polar OsLiO3 / DFT (PBE) / mean atomic volume 9.9 A^3/atom